Simulation summary

We ran r2SCAN ΔSCF on HSE06 geometries on a Hf atom (bonded to 6 O at 2.02 to 2.34 Å; 2.1 Å from the defect's centre; 6.3 Å into the orthorhombic Hf0.5Zr0.5O2 from the interface) at an O vacancy (charge -2; 5.9 Å into the orthorhombic Hf0.5Zr0.5O2 from the interface) in a stack of o-Hf₀.₅Zr₀.₅O₂(100) on a-SiO₂ (remark: atoms' shifts narrowly missed their lab check; one small model of the interface; the alloy is an ordered stand-in; the frozen core made Hf's shifts 21% too large in test molecules) and found that its core-level Hf 4f binding-energy shift (relative to the same atom without the defect) is -1.13 eV.
When a Hf atom (bonded to 5 O at 1.95 to 2.42 Å and 1 F at 2.17 Å; bonded to the added F; 0.7 Å into the amorphous HfO2 from the interface) at an O vacancy with added F (charge +1; 1.2 Å into the amorphous HfO2 from the interface) in a stack of non-crystalline HfO₂ layer over a non-crystalline SiO₂ underlayer is calculated with r2SCAN ΔSCF on HSE06 geometries (remark: atoms' shifts narrowly missed their lab check; one small model of the interface; includes a wider rearrangement of the stack; the frozen core made Hf's shifts 21% too large in test molecules), the core-level Hf 4f binding-energy shift (relative to the same atom without the defect) is 0.54 eV.
When a Hf atom (bonded to 6 O at 2.03 to 2.19 Å; 3.4 Å from the defect's centre; 0.1 Å into the amorphous InGaZnO4 from the interface) at an O vacancy with added H (charge +3; 2.7 Å into the amorphous HfO2 from the interface) in a stack of amorphous HfO2 on amorphous InGaZnO4 is calculated with HSE06 ΔSCF (remark: atoms' shifts narrowly missed their lab check; one small model of the interface; includes a wider rearrangement of the stack; atoms move off their sites; the passivant doesn't stay bonded at the defect; the frozen core made Hf's shifts 21% too large in test molecules), the core-level Hf 4f binding-energy shift (relative to the same atom without the defect) is 0.41 eV.